## La2IrPd3In2 in P3m1
r2SCAN meta-GGA results
nearest-neighbour Ir–In distance: 2.73 angstrom
nearest-neighbour Pd–In distance: 2.76 angstrom
nearest-neighbour La–Ir distance: 2.97 angstrom
nearest-neighbour La–Pd distance: 3.07 angstrom

## Mg(HSeO3)2·4H2O in C2/c
r2SCAN+rVV10 results
nearest-neighbour H–O distance: 0.98 angstrom
nearest-neighbour Se–O distance: 1.67 angstrom
nearest-neighbour Mg–O distance: 2.01 angstrom

## TiAgIn in Cmcm, #63
r2SCAN meta-GGA results
electric field gradient V_zz at In: 8.68 ×10²¹ V/m²
quadrupole asymmetry parameter for indium: 0.93
absolute value of eQV_zz/h at the indium nucleus: 162 MHz
max. NQR freq. (In): 25.0 MHz

## TlHfTaO6 in P4_2nm, #102
r2SCAN meta-GGA results
computed E_g^dir: 2.28 eV
computed E_gap with SO coupling: 2.30 eV

## C14H10O2N2Cl2 in P-1, #2
r2SCAN+rVV10 results
electron m* at 15° relative to [01−1]: 0.54 m₀
electron m* at 22° relative to [011]: 4.3 m₀
m_e* (11° from a*): 12 m₀

## TiTaAl in Pnma, #62
r2SCAN meta-GGA results
electric field gradient V_zz at Ti: -2.48 ×10²¹ V/m²
quadrupole asymmetry parameter for titanium: 0.18
absolute value of eQV_zz/h at the titanium nucleus: 14.8 MHz
max. NQR freq. (Ti): 3.16 MHz
electric field gradient V_zz at Ta: 6.68 ×10²¹ V/m²
quadrupole asymmetry parameter for tantalum: 0.41

## Au2Sb3 in R-3m, #166
r2SCAN+rVV10 results
plasma frequency: 7.04 eV
Fermi velocity v_F (rms): 9.45 ×10⁵ m/s
interconnect figure of merit ρλ: 10.1 ×10⁻¹⁶ Ω m²
minimum plasma frequency: 6.32 eV
largest principal value of ω_p: 7.38 eV
resistivity–mean free path product along the best axis: 9.28 ×10⁻¹⁶ Ω m²

## Ta4Mo in I4/m, #87
r2SCAN meta-GGA results
modulus of rigidity: 72.1 GPa
Young's modulus: 194 GPa
Poisson ratio (ν): 0.35
density: 15.5 g/cm³
B: 213 GPa
A^U: 0.03

## ordered K0.5Li0.5FeP in P4mm, #99
r2SCAN meta-GGA results
Curie–Weiss temperature: -1300 K

## Sr2Ag3Sn4Ge in P-4m2, #115
r2SCAN meta-GGA results
density of states at the Fermi level: 0.36 per eV per atom

## CaHf(AsO4)2 in I-4m2, #119
r2SCAN meta-GGA results
occupation n_5d per Hf atom: 1.6
band center ε_5d − E_VBM of occupied Hf states: -3.33 eV
occupation n_4s per As atom: 0.5
band center ε_4s − E_VBM of occupied As states: -8.12 eV
occupation n_4p per As atom: 1.2
band center ε_4p − E_VBM of occupied As states: -4.54 eV

## BaMnSi2S6 in C2/c, #15
r2SCAN meta-GGA results
occupation n_5p per Ba atom: 6.0
band center ε_5p − E_VBM of occupied Ba states: -12.14 eV
occupation n_3d per Mn atom: 5.3
band center ε_3d − E_VBM of occupied Mn states: -2.55 eV
occupation n_3p per Si atom: 2.2
occupation n_3p per S atom: 4.9

## LaVNiP2 in I-4m2, #119
r2SCAN meta-GGA results
remark: metallic, and in good metals electrons carry most of the heat
K/G: 2.01
longitudinal sound velocity: 5.48 km s⁻¹
transverse sound velocity: 3.00 km s⁻¹
Debye-averaged speed of sound: 3.34 km s⁻¹
Debye temperature: 384 K
minimum lattice thermal conductivity κ_min: 0.95 W/m·K

## Fr3Ca2At2Br5 in I4/mmm, #139
r2SCAN+rVV10 results
computed E_g: 4.03 eV

## Ta5VFe4 in P4/mmm
r2SCAN meta-GGA results
color coordinate L*: 79
a*: 2
CIELAB b* (+ yellow, − blue): 0.00
C*: 2

## maricite-type NaFePO4
r2SCAN+U results
average QTAIM charge of Na: 0.88 e
average QTAIM charge of Fe: 1.53 e
average QTAIM charge of P: 3.86 e
average QTAIM charge of O: -1.57 e